NiCp2 adsorbed on bare Ru(0001), undissociated, 0.99 molecules/nm² | vdW-DF2 (remark: the same calculation in r2SCAN+rVV10 missed its lab check; partly dissociated, with a bond stretched by over 18%) | binding energy to the surface (negative if bound): -2.11 eV
SF₄ on an initially clean (110) surface of NiAl, undissociated, 1.08 molecules/nm² | rev-vdW-DF2 (remark: the same calculation in r2SCAN+rVV10 missed its lab check; at best metastable, as a reacted form is lower in r2SCAN+rVV10) | binding energy to the surface (negative if bound): -0.29 eV
Al(NMe2)3 adsorbed on amorphous SiO2 with 4.1 OH per nm², undissociated, 0.69 molecules/nm² | RPBE-D3//r2SCAN+rVV10 (remark: the same calculation in r2SCAN+rVV10 missed its lab check; one small patch, and a learned potential made the glass; counts from the monomer, though the vapour can be largely dimers; the surface is metastable, as it has a lower form; at best metastable, as a reacted form is lower in r2SCAN+rVV10) | binding energy to the surface (negative if bound): -1.11 eV
SiMe3(NHSiMe3) adsorbed on bare β-Mo2N(001), undissociated, 0.69 molecules/nm² | r2SCAN+rVV10 (remark: this method missed its lab check; the surface is metastable, as it has a lower form; at best metastable, as a reacted form is lower in r2SCAN+rVV10) | binding energy to the surface (negative if bound): -1.33 eV
HCHO on unpassivated, bare Mo(110), undissociated, 0.89 molecules/nm² | vdW-DF2 (remark: the same calculation in r2SCAN+rVV10 missed its lab check) | binding energy to the surface (negative if bound): -1.68 eV
Al(CH3CH(CH2)CH3)2(hfac) adsorbed on Al-terminated θ-CuAl2(001), hfac: hexafluoroacetylacetonate | RPBE//rev-vdW-DF2 (remark: the same calculation in rev-vdW-DF2 missed its lab check) | ΔE_ads (negative for stable adsorption): -0.43 eV | ΔE_form, energy zero set by solid Al and CH₄, H₂O, HF and H₂ gases: 15.80 eV
adsorbed MoO₂Cl₂ on a bare monoclinic HfO₂ (1̄11) surface, undissociated, 0.76 molecules/nm² | HSE06-D3//r2SCAN+rVV10 (remark: not checked against measurements) | binding energy to the surface (negative if bound): -3.12 eV
HCl adsorbed on the Si-terminated (112) surface of tetragonal WSi₂ | rev-vdW-DF2 (remark: this method missed its lab check) | ΔE_ads (negative for stable adsorption): -0.27 eV